First-principles data

Compound  Symmetry  Functional  Result
Na4Ga3Ge3O12(BH4)  P-43n  r2SCAN meta-GGA  crystallographic density Dx 3.20 g/cm^3; decomposition energy (negative if stable) 78 meV/atom; cohesive energy Ec 4.40 eV/atom
Ni-Pt-Cu compound Ni3Pt13Cu2  No. 157  r2SCAN meta-GGA  maximum local magnetic moment 1.09 Bohr magnetons; μ0M 0.18 T; absolute DOS spin polarization at EF 3 %; energetic preference for ferromagnetism over the lowest-lying alternative ordering 8 meV per magnetic atom